Task: estimate the DFT (LDA) result for SiGeO4 in #9 (remark: doubtful: it includes the strain energy of another functional's geometry).
Answer: energy of mixing from GeO2 and SiO2 in the Ama2 structure 12.30 meV/atom